Simulation summary

We ran r2SCAN on RuCoMnSb in F-43m, no. 216 (remark: metallic, and in good metals electrons carry most of the heat) and found that its bulk over shear modulus is 2.48, its longitudinal sound speed is 5.42 km/s, its transverse sound speed is 2.78 km/s, its mean sound speed is 3.11 km/s, its Debye temperature is 382 K and its minimum lattice thermal conductivity is 1.0 W/(m K).
When Ga2Ni3Tm in P6/mmm, no. 191 is calculated with r2SCAN (remark: metallic, and in good metals electrons carry most of the heat), the bulk over shear modulus is 2.04, the longitudinal sound speed is 5.05 km/s, the transverse sound speed is 2.75 km/s, the mean sound speed is 3.07 km/s, the Debye temperature is 376 K and the minimum lattice thermal conductivity is 0.99 W/(m K).
We ran r2SCAN on Rh3Y2Ca in P4/mmm, no. 123 (remark: metallic, and in good metals electrons carry most of the heat) and found that its bulk over shear modulus is 2.55, its longitudinal sound speed is 4.47 km/s, its transverse sound speed is 2.27 km/s, its mean sound speed is 2.54 km/s, its Debye temperature is 279 K and its minimum lattice thermal conductivity is 0.68 W/(m K).
When C24H16Cl4Cu2FeN8 in P-1, no. 2 is calculated with r2SCAN+rVV10, the bulk over shear modulus is 2.59, the longitudinal sound speed is 3.80 km/s, the transverse sound speed is 1.92 km/s, the mean sound speed is 2.15 km/s, the Debye temperature is 286 K and the minimum lattice thermal conductivity is 0.85 W/(m K).
We ran r2SCAN+rVV10 on C9H10AsNO4 in P-1 and found that its bulk over shear modulus is 2.38, its longitudinal sound speed is 3.57 km/s, its transverse sound speed is 1.85 km/s, its mean sound speed is 2.08 km/s, its Debye temperature is 290 K and its minimum lattice thermal conductivity is 0.89 W/(m K).
When ZnPdLa in P-62m, no. 189 is calculated with r2SCAN (remark: metallic, and in good metals electrons carry most of the heat), the bulk over shear modulus is 3.06, the longitudinal sound speed is 3.78 km/s, the transverse sound speed is 1.80 km/s, the mean sound speed is 2.03 km/s, the Debye temperature is 216 K and the minimum lattice thermal conductivity is 0.53 W/(m K).
We ran r2SCAN on Al2MgSiN4 in I-42m, no. 121 and found that its bulk over shear modulus is 1.67, its longitudinal sound speed is 10.6 km/s, its transverse sound speed is 6.12 km/s, its mean sound speed is 6.80 km/s, its Debye temperature is 925 K and its minimum lattice thermal conductivity is 2.7 W/(m K).
When Al8Mn4Ho in I4/mmm, no. 139 is calculated with r2SCAN (remark: metallic, and in good metals electrons carry most of the heat), the bulk over shear modulus is 1.16, the longitudinal sound speed is 6.48 km/s, the transverse sound speed is 4.10 km/s, the mean sound speed is 4.51 km/s, the Debye temperature is 540 K and the minimum lattice thermal conductivity is 1.3 W/(m K).
When ZnPtY2 in P21/m, no. 11 is calculated with r2SCAN (remark: metallic, and in good metals electrons carry most of the heat), the bulk over shear modulus is 3.43, the longitudinal sound speed is 3.76 km/s, the transverse sound speed is 1.72 km/s, the mean sound speed is 1.94 km/s, the Debye temperature is 204 K and the minimum lattice thermal conductivity is 0.50 W/(m K).
We ran r2SCAN on Ni4Ca2SiP3 in P4mm, no. 99 (remark: metallic, and in good metals electrons carry most of the heat) and found that its bulk over shear modulus is 1.60, its longitudinal sound speed is 6.67 km/s, its transverse sound speed is 3.90 km/s, its mean sound speed is 4.32 km/s, its Debye temperature is 530 K and its minimum lattice thermal conductivity is 1.4 W/(m K).
We ran r2SCAN on GaMn4Hf in F-43m, no. 216 (remark: metallic, and in good metals electrons carry most of the heat) and found that its bulk over shear modulus is 1.22, its longitudinal sound speed is 4.37 km/s, its transverse sound speed is 2.73 km/s, its mean sound speed is 3.01 km/s, its Debye temperature is 369 K and its minimum lattice thermal conductivity is 0.93 W/(m K).
When SrLaMnSnO6 in P1 is calculated with r2SCAN+U, the bulk over shear modulus is 2.05, the longitudinal sound speed is 6.24 km/s, the transverse sound speed is 3.39 km/s, the mean sound speed is 3.78 km/s, the Debye temperature is 481 K and the minimum lattice thermal conductivity is 1.3 W/(m K).
When Sn3AuPd4Ca2 in P-4m2, no. 115 is calculated with r2SCAN (remark: metallic, and in good metals electrons carry most of the heat), the bulk over shear modulus is 8.00, the longitudinal sound speed is 3.41 km/s, the transverse sound speed is 1.11 km/s, the mean sound speed is 1.27 km/s, the Debye temperature is 136 K and the minimum lattice thermal conductivity is 0.41 W/(m K).
When Ir2Mg2Ge in Immm, no. 71 is calculated with r2SCAN (remark: metallic, and in good metals electrons carry most of the heat), the bulk over shear modulus is 2.33, the longitudinal sound speed is 4.58 km/s, the transverse sound speed is 2.39 km/s, the mean sound speed is 2.68 km/s, the Debye temperature is 310 K and the minimum lattice thermal conductivity is 0.79 W/(m K).
When Al8Co2Fe in Immm, no. 71 is calculated with r2SCAN (remark: metallic, and in good metals electrons carry most of the heat), the bulk over shear modulus is 1.60, the longitudinal sound speed is 7.42 km/s, the transverse sound speed is 4.33 km/s, the mean sound speed is 4.80 km/s, the Debye temperature is 599 K and the minimum lattice thermal conductivity is 1.6 W/(m K).
When NiCa2C2 in C2/c, no. 15 is calculated with r2SCAN (remark: metallic, and in good metals electrons carry most of the heat), the bulk over shear modulus is 2.72, the longitudinal sound speed is 5.53 km/s, the transverse sound speed is 2.74 km/s, the mean sound speed is 3.08 km/s, the Debye temperature is 356 K and the minimum lattice thermal conductivity is 0.92 W/(m K).
When CoFe2Si in Immm, no. 71 is calculated with r2SCAN (remark: metallic, and in good metals electrons carry most of the heat), the bulk over shear modulus is 1.98, the longitudinal sound speed is 6.61 km/s, the transverse sound speed is 3.63 km/s, the mean sound speed is 4.05 km/s, the Debye temperature is 540 K and the minimum lattice thermal conductivity is 1.5 W/(m K).
When CsSbO(OH)4 in P-1 is calculated with r2SCAN, the bulk over shear modulus is 2.66, the longitudinal sound speed is 3.16 km/s, the transverse sound speed is 1.58 km/s, the mean sound speed is 1.77 km/s, the Debye temperature is 227 K and the minimum lattice thermal conductivity is 0.65 W/(m K).
We ran r2SCAN+rVV10 on BaYSe2F in P4/mmm and found that its bulk over shear modulus is 1.77, its longitudinal sound speed is 4.66 km/s, its transverse sound speed is 2.64 km/s, its mean sound speed is 2.94 km/s, its Debye temperature is 292 K and its minimum lattice thermal conductivity is 0.62 W/(m K).
We ran r2SCAN+U on CoTeO3 in Pnma and found that its bulk over shear modulus is 1.87, its longitudinal sound speed is 5.18 km/s, its transverse sound speed is 2.90 km/s, its mean sound speed is 3.22 km/s, its Debye temperature is 417 K and its minimum lattice thermal conductivity is 1.2 W/(m K).
When Mo3V8 in C2/m, no. 12 is calculated with r2SCAN (remark: metallic, and in good metals electrons carry most of the heat), the bulk over shear modulus is 5.06, the longitudinal sound speed is 5.96 km/s, the transverse sound speed is 2.36 km/s, the mean sound speed is 2.67 km/s, the Debye temperature is 331 K and the minimum lattice thermal conductivity is 1.0 W/(m K).
We ran r2SCAN on Ta3Li2N5 in C2/m, no. 12 (remark: metallic, and in good metals electrons carry most of the heat) and found that its bulk over shear modulus is 1.44, its longitudinal sound speed is 6.77 km/s, its transverse sound speed is 4.06 km/s, its mean sound speed is 4.50 km/s, its Debye temperature is 623 K and its minimum lattice thermal conductivity is 1.8 W/(m K).
We ran r2SCAN on Rh6WZr in P4/mmm, no. 123 (remark: metallic, and in good metals electrons carry most of the heat) and found that its bulk over shear modulus is 1.74, its longitudinal sound speed is 6.09 km/s, its transverse sound speed is 3.48 km/s, its mean sound speed is 3.86 km/s, its Debye temperature is 471 K and its minimum lattice thermal conductivity is 1.2 W/(m K).
We ran r2SCAN+rVV10 on Gd4Sb3 in I-43d (remark: metallic, and in good metals electrons carry most of the heat) and found that its bulk over shear modulus is 1.86, its longitudinal sound speed is 3.79 km/s, its transverse sound speed is 2.12 km/s, its mean sound speed is 2.36 km/s, its Debye temperature is 230 K and its minimum lattice thermal conductivity is 0.48 W/(m K).
When Al2Eu3P4 in C2/c, no. 15 is calculated with r2SCAN, the bulk over shear modulus is 1.62, the longitudinal sound speed is 4.60 km/s, the transverse sound speed is 2.68 km/s, the mean sound speed is 2.97 km/s, the Debye temperature is 308 K and the minimum lattice thermal conductivity is 0.67 W/(m K).
When ScZr9Al2 in P4/mmm is calculated with r2SCAN (remark: metallic, and in good metals electrons carry most of the heat), the bulk over shear modulus is 1.98, the longitudinal sound speed is 5.19 km/s, the transverse sound speed is 2.85 km/s, the mean sound speed is 3.18 km/s, the Debye temperature is 338 K and the minimum lattice thermal conductivity is 0.78 W/(m K).
When CoAl4 in Cmmm is calculated with r2SCAN (remark: metallic, and in good metals electrons carry most of the heat), the bulk over shear modulus is 1.58, the longitudinal sound speed is 7.67 km/s, the transverse sound speed is 4.49 km/s, the mean sound speed is 4.98 km/s, the Debye temperature is 602 K and the minimum lattice thermal conductivity is 1.5 W/(m K).
We ran r2SCAN on Ga2Pd2ScCa in P-3m1, no. 164 (remark: metallic, and in good metals electrons carry most of the heat) and found that its bulk over shear modulus is 2.71, its longitudinal sound speed is 4.30 km/s, its transverse sound speed is 2.14 km/s, its mean sound speed is 2.40 km/s, its Debye temperature is 266 K and its minimum lattice thermal conductivity is 0.66 W/(m K).
When HfK2Br2Cl4 in C2/m, no. 12 is calculated with r2SCAN+rVV10, the bulk over shear modulus is 3.29, the longitudinal sound speed is 2.52 km/s, the transverse sound speed is 1.17 km/s, the mean sound speed is 1.32 km/s, the Debye temperature is 128 K and the minimum lattice thermal conductivity is 0.29 W/(m K).
We ran r2SCAN on Gd2CI in P63/mmc (remark: metallic, and in good metals electrons carry most of the heat) and found that its bulk over shear modulus is 1.49, its longitudinal sound speed is 3.98 km/s, its transverse sound speed is 2.37 km/s, its mean sound speed is 2.62 km/s, its Debye temperature is 272 K and its minimum lattice thermal conductivity is 0.59 W/(m K).
We ran r2SCAN on Cu3InCr8S16 in R3m (remark: metallic, and in good metals electrons carry most of the heat) and found that its bulk over shear modulus is 2.38, its longitudinal sound speed is 5.97 km/s, its transverse sound speed is 3.10 km/s, its mean sound speed is 3.47 km/s, its Debye temperature is 397 K and its minimum lattice thermal conductivity is 1.0 W/(m K).
We ran r2SCAN on Pt2Mg4LaSr in Amm2, no. 38 (remark: metallic, and in good metals electrons carry most of the heat) and found that its bulk over shear modulus is 2.03, its longitudinal sound speed is 3.80 km/s, its transverse sound speed is 2.07 km/s, its mean sound speed is 2.31 km/s, its Debye temperature is 238 K and its minimum lattice thermal conductivity is 0.53 W/(m K).